compound  space group  system  method  remark  result
monoclinic B4Ti3  C2/m  silver incorporated on the titanium sublattice (7-fold site), 1 in 15  PBEsol  -  electronic DOS in a window of about ±0.4 eV centered on the Fermi energy 0.373 states/eV per atom
tetragonal CuGa4La2Rh3  P-4m2  tin incorporated on the gallium sublattice (site 2 of 3), 1 in 16  PBEsol  -  electronic DOS in a window of about ±0.4 eV centered on the Fermi energy 0.693 states/eV per atom
tetragonal NpSb2Y  P4/mmm  -  HSE06  doubtful: the cell isn't fully relaxed  electronic DOS in a window of about ±0.4 eV centered on the Fermi energy 0.115 states/eV per atom; spin polarization near the Fermi level 32.84 %; largest local magnetic moment (spin contribution) 3.791 μB; E_mix (ref. NpSb and YSb, both Fm-3m) -161.4 meV atom⁻¹
Nb3Te  Pm-3n  -  optB88-vdW  -  electronic DOS in a window of about ±0.4 eV centered on the Fermi energy 0.532 states/eV per atom
CoPt3  Pm-3m  Pd substituting for Pt, 1 in 24  HSE06  -  electronic DOS in a window of about ±0.4 eV centered on the Fermi energy 0.560 states/eV per atom; spin polarization near the Fermi level -4.82 %; total spin magnetic moment of the cell 25.2 μB; largest local magnetic moment (spin contribution) 2.489 μB
orthorhombic Al2Au2U  Cmme  lanthanum incorporated on the uranium sublattice, 1 in 6  PBEsol+SOC  not the ground state  electronic DOS in a window of about ±0.4 eV centered on the Fermi energy 1.285 states/eV per atom; total spin magnetic moment of the cell 9.192 μB; largest local magnetic moment (spin contribution) 1.762 μB; maximum magnitude of the site-projected orbital moment 3.073 μB
orthorhombic Ag5Ca2Zn5  Pmmm  strontium incorporated on the calcium sublattice (next to 10 Ag and 8 Zn), 1 in 4  PBEsol  -  electronic DOS in a window of about ±0.4 eV centered on the Fermi energy 0.427 states/eV per atom
YbHg2  P6/mmm  Sc substituting for Yb, 1 in 12  HSE06  -  electronic DOS in a window of about ±0.4 eV centered on the Fermi energy 0.368 states/eV per atom
cubic Ba2FeHfO6  Fm-3m  -  r2SCAN+rVV10  -  electronic DOS in a window of about ±0.4 eV centered on the Fermi energy 0.158 states/eV per atom; spin polarization near the Fermi level 98.19 %; largest local magnetic moment (spin contribution) 3.481 μB
tetragonal C2Cr2MoNb  P4mm  -  PBEsol  -  electronic DOS in a window of about ±0.4 eV centered on the Fermi energy 0.637 states/eV per atom; G_Hill 164.2 GPa; Hill-averaged Young's modulus 414.1 GPa; elastic constant C11 482.8 GPa; elastic constant C12 226.1 GPa; elastic constant C13 162.5 GPa
orthorhombic Co2Fe4Ni9Pt  Pmmm  -  PBEsol+SOC  -  electronic DOS in a window of about ±0.4 eV centered on the Fermi energy 0.866 states/eV per atom; largest local magnetic moment (spin contribution) 2.853 μB; maximum magnitude of the site-projected orbital moment 0.080 μB
CaSc2Zr3N6  P-1  neutral H interstitial, 36-atom cell  HISS  -  electronic DOS in a window of about ±0.4 eV centered on the Fermi energy 0.146 states/eV per atom